Computed values

Crystal	Space group	Functional	Remark	Result	experiment
Na2TmScO4	R-3m, no. 166	r2SCAN	-	enthalpy of formation -3.1 eV per atom	-
Li6GaSi	Cm, no. 8	r2SCAN	-	mass per unit volume 1.89 g/cm^3; formation energy with respect to competing phases 17 meV per atom; cohesive energy 2.38 eV per atom; DOS at E_F 0.14 per eV per atom	-
Rb2PdBr3F	Amm2, no. 38	r²SCAN+rVV10	-	enthalpy of formation -1.6 eV per atom	-
1T-VCl2	-	r2SCAN	-	enthalpy of formation -1.7 eV per atom	formation enthalpy = -452 kJ/mol (298 K)
monoclinic NaN3	-	r2SCAN	-	calculated direct gap E_g^dir 4.91 eV	-
ordered Cs0.5Li0.5CrAs	P4/nmm, no. 129	r²SCAN+rVV10	-	largest atom-resolved magnetic moment 3.24 μB; magnetic polarization J 0.00 T; magnitude of the spin polarisation P at the Fermi energy 0.0 %; E(lowest non-FM order) − E(FM) -9 meV per magnetic atom	-
Tm2CoPa4O14	C2/m, no. 12	r²SCAN+U	4f moments left out	largest atom-resolved magnetic moment 2.72 μB; magnetic polarization J 0.00 T; E(lowest non-FM order) − E(FM) -1 meV per magnetic atom	-
KCu2CrCl6	R-3, no. 148	PBE	-	enthalpy of formation -1.0 eV per atom	-